cubic Rh4Sn3Pb5 [P-43m], -1.2% uniaxial strain along [110] by r2SCAN meta-GGA => V/N 23 Å^3/atom
TiAu2Ga [P63/mmc] by SevenNet-l3i5 (machine-learned potential) => V/N 18 Å^3/atom
AlSc2In [Pmmm] by DFT (PBEsol) => V/N 20 Å^3/atom
tetragonal Ba2CoAgC [P4/mmm], at 6 GPa by vdW-DF2 => V/N 24 Å^3/atom